DFT results

CoPt$_{2}$Ni$_{4}$ [R3m], (11$\bar{2}$0) slab, slab thickness = 6.5 Å
functional: r²SCAN
E$_{surf}$: 2.08 J/m²

Nb$_{3}$WMo$_{2}$, (010) film, thickness ≈ 8 Å, indexed as {100} in the underlying tetragonal cell, Ta substituted for the outermost Mo
functional: PBEsol
vacuum work function: 3.88 eV

Cs$_{5}$H$_{4}$Br [C2/m], (110) slab, slab thickness = 13.0 Å
functional: BEEF-vdW
theoretical minimum direct band gap: 1.710 eV

Mg3La4Y [P4/mmm], Ba substituting for La (13-fold site), 1 in 16
functional: r2SCAN+D3(BJ)-ATM+SOC
remark: doubtful: it includes the strain energy of another functional's geometry
substitution energy E$_{sub}$: 0.56 eV

NaAg$_{2}$Cl$_{3}$ [I4/mmm], (100) slab, slab thickness = 7.8 Å
functional: PBEsol
electron affinity: 3.67 eV

TaRh [Pmma], (100) slab, slab thickness = 6.8 Å
functional: PBEsol+SOC
vacuum work function: 4.78 eV

ordered Ta$_{0.1875}$Nb$_{0.8125}$ [Amm2], point defect V$_{\mathrm{Nb}}^{0}$ (site 2 of 7), supercell of 32 atoms, under tantalum-rich conditions
functional: r²SCAN
formation energy E$_{f}$: 2.81 eV

Sc3Ir6AlGa20 [C2]
functional: r²SCAN
average DOS within approximately ±0.4 eV of the Fermi level: 0.401 states/eV per atom

MoSiC$_{2}$ [P1], point defect Si$_{\mathrm{Mo}}^{0}$ (site 1 of 3), 24-atom supercell, referenced to the pure elements
functional: PBEsol
remark: doubtful: it relaxed to a cell whose proportions differ from the given one's by over 8%
formation energy E$_{f}$: 0.37 eV

ordered Ba$_{0.75}$Ca$_{0.25}$ZnSn [C2/m]
functional: optB88-vdW
remark: doubtful: it includes the strain energy of another functional's geometry
E$_{form}$: -0.56 eV atom⁻¹

Mg$_{2}$Au$_{3}$Bi [P4/mmm], (110) slab, slab thickness = 9.4 Å
functional: MS1
remark: doubtful: it includes the strain energy of another functional's geometry
E$_{surf}$: 0.68 J/m²

zinc blende GaSb [F$\bar{4}$3m], point defect Ru$_{\mathrm{Ga}}$, 1 out of 16
functional: LDA
remark: doubtful
net spin magnetic moment per cell: 0.419 μ_B
largest local magnetic moment (spin contribution): 0.171 μ_B

NbMoCuAl$_{3}$ [P6$_{3}$mc]
functional: HSE03
average DOS within approximately ±0.4 eV of the Fermi level: 0.297 states/eV per atom

Ca$_{2}$PtGe$_{2}$ [C2/m]
functional: r²SCAN
unit-cell parameter a: 10.68 angstrom
lattice constant b: 4.373 angstrom
c: 10.53 angstrom

Ti8Al [I4/mmm]
functional: WC
average DOS within approximately ±0.4 eV of the Fermi level: 1.371 states/eV per atom

Ni$_{2}$Ge [P6$_{3}$/mmc], point defect Mn$_{\mathrm{Ge}}$, 1 out of 12
functional: r2SCAN+rVV10
average DOS within approximately ±0.4 eV of the Fermi level: 0.554 states/eV per atom
degree of spin polarisation around E$_{F}$: -4.88 %
net spin magnetic moment per cell: 5.671 μ_B
largest local magnetic moment (spin contribution): 3.855 μ_B

Zr$_{3}$GeSi [Cmmm]
functional: N12
volume: 18.5 A^3/atom

HfZr2MoC4 [R3m], (11-20) surface, 4.8 Å film
functional: N12
vacuum work function: 3.34 eV

Co$_{2}$Ni$_{5}$Pt$_{3}$Cu$_{6}$ [P1]
functional: HSE06
remark: doubtful: it includes the strain energy of another functional's geometry
E$_{form}$: -0.12 eV atom⁻¹

ordered Sr$_{2}$Zn$_{0.5}$Cd$_{0.5}$Ge$_{2}$OS$_{6}$ [P$\bar{4}$]
functional: r²SCAN
mean clamped-ion dielectric constant: 4.460
directionally averaged long-wavelength refractive index: 2.112
extraordinary minus ordinary refractive index: 0.079

B11 TiAu, point defect Ge$_{\mathrm{Au}}$, 1 out of 16
functional: r²SCAN
average DOS within approximately ±0.4 eV of the Fermi level: 0.538 states/eV per atom

ordered ZnSn$_{0.5}$Si$_{0.5}$As$_{2}$ [I$\bar{4}$2m]
functional: PET-OMat-S (machine-learned potential)
softest optical mode frequency at q = 0 (negative if unstable): 64.71 1/cm

MgGaAlSe$_{2}$STe [P1]
functional: HSE06
theoretical band gap: 2.92 eV

CaSb [P63/mmc], (11-20) surface, 14.2 Å film
functional: MACE-MPA-0 (machine-learned potential)
E$_{surf}$: 0.69 J/m²

Mg$_{2}$PbF$_{6}$ [P$\bar{3}$1m], (10$\bar{1}$1) slab, slab thickness = 10.3 Å
functional: HSE06
electron affinity: 2.08 eV

Hf$_{4}$AuC$_{2}$P [P$\bar{6}$m2], (11$\bar{2}$0) slab, slab thickness = 6.6 Å
functional: PBEsol
E$_{surf}$: 2.34 J/m²

Pb$_{2}$CdSeTe$_{2}$ [P3m1], (11$\bar{2}$0) slab, slab thickness = 10.9 Å
functional: PBEsol
electron affinity: 3.95 eV

Ta3TiC4, (11-20) film, about 8 Å thick ({110} on the underlying cubic axes)
functional: PBEsol
vacuum work function: 4.00 eV

V$_{3}$CrRu$_{4}$ [Im$\bar{3}$m]
functional: LDA
net magnetization: 0.37 μ_B/atom

FrRuF$_{6}$ [R$\bar{3}$m], (11$\bar{2}$0) slab, slab thickness = 8.1 Å
functional: r2SCAN+D3(BJ)
E$_{surf}$: 0.14 J/m²

ordered Si$_{0.5}$Ge$_{0.3}$Sn$_{0.2}$ [Cm], point defect V$_{\mathrm{Si}}^{0}$ (site 1 of 5), 30-atom supercell
functional: r²SCAN
theoretical energy gap between occupied and unoccupied states: 0.000 eV

ZrMnZnCu$_{3}$ [R3m]
functional: LDA
net magnetization: 0.50 μ_B/atom